DFT results

scission of surface-bound (CH₃)₂NNH₂ into surface-bound N(CH₃)₂ and NH₂ on Rh(111) predosed with Cl to 6.0 atoms/nm², 1.01 nm² of surface per periodic cell; harmonic transition-state theory on rev-vdW-DF2 (remark: this method missed its lab check on clean surfaces' barriers; the layer rearranges into a higher form than its reference, and a lower one may exist; any barrier to entering the layer is left out; may be too fast, as any rise to the separated fragments isn't counted); log10(s_r) at 300 °C, with s_r the reactive sticking coefficient without blocking by the layer 0.0
the reaction (CH3)2NNH2* → N(CH3)2* + NH2* on Ru(0001) precovered with 11.8 F per nm², 1.02 nm² cell; harmonic transition-state theory on r²SCAN+rVV10//rev-vdW-DF2 (remark: the same calculation in rev-vdW-DF2 missed its lab check on clean surfaces' barriers; the barrier may be too high, as the path starts above the reactants' lowest state; any barrier to entering the layer is left out; may be too fast, as any rise to the separated fragments isn't counted); log10(s_r) at 300 °C, with s_r the reactive sticking coefficient without blocking by the layer 0.0
reaction Mo(CH2CHCH2)Cp(CO)2* → Mo(CH2CHCH2)(CO)2* + (Cp)* on Mo(110) precovered with 9.1 NH per nm², 1.75 nm² of surface per periodic cell; harmonic transition-state theory on RPBE//rev-vdW-DF2 (remark: the layer has a lower arrangement that the search missed; the layer rearranges into a higher form than its reference, and a lower one may exist; a lower path may have been missed; may be too fast, as any rise to the separated fragments isn't counted; DFT didn't follow the whole path); log10(s_r) at 300 °C, with s_r the reactive sticking coefficient without blocking by the layer -33.3
HCOOH(ads) → CHOH(ads) + O(ads) on acetylacetonate-covered Ir(211) (1.6 ligands/nm²), 1.82 nm² cell, acac: acetylacetonate; harmonic transition-state theory on optB88-vdW//rev-vdW-DF2 (remark: the same calculation in rev-vdW-DF2 missed its lab check on clean surfaces' barriers; the layer has a lower arrangement that the search missed; counts from the reactant's rearranged layer; the top may be too high, as its layer is in a higher form than the reactant's; the search may have missed a lower arrangement of the layer; any barrier to entering the layer is left out); log10(s_r) at 300 °C, with s_r the reactive sticking coefficient without blocking by the layer -2.1